pyrite-type magnesium peroxide
functional: r2SCAN meta-GGA
calculated density: 3.31 g/cm^3
ΔE vs. competing phases: 121 meV per atom
cohesion energy: 4.33 eV/atom
experimental value: density = 3.3 g/cm³, cohesive energy = 303.6 kcal/mol (single crystal, atomization enthalpy at 298.15 K)

TiVF6 (space group P-31c, trigonal)
functional: DFT (PBE)
maximum atomic magnetic moment μ_max: 1.88 Bohr magnetons
μ_0M_s: 0.33 T
energy advantage of parallel spin alignment over the best alternative arrangement: 17 meV per magnetic atom